{"formula": "Mo", "sg": "Im-3m, #229", "case": "(100) cleavage with B occupying interstitial sites on the fracture plane, Γ_B = 2.52 nm⁻² (1 per 4 primitive 2D cells), cell charge q = 0, cleaved between atomic planes spaced by 1.58 Å", "xc": "PBEsol on rescaled r²SCAN geometries", "remark": "not checked against measurements; may be of another magnetic state", "change in the work of rigid separation from the pure host value, per boron atom [eV]": -1.55, "ideal cleavage strength (rigid separation, estimated at the opening where the r2SCAN stress peaks) [GPa]": 40.3, "relative change in maximum cleavage stress with respect to the pristine crystal, estimated at the separation where the r²SCAN traction peaks [%]": -4.4}
{"formula": "Al", "sg": "Fm-3m, #225", "case": "(111) cleavage with B occupying interstitial sites on the fracture plane, Γ_B = 3.63 nm⁻² (1 per 4 primitive 2D cells), cell charge q = 0, cleaved between atomic planes spaced by 2.30 Å", "xc": "DFT (r2SCAN)", "remark": "not checked against measurements", "change in the work of rigid separation from the pure host value, per boron atom [eV]": 0.87, "critical cleavage stress σc for rigid separation [GPa]": 15.1, "peak traction change Δσ_max/σ_max,0 relative to the pure crystal [%]": 10.9}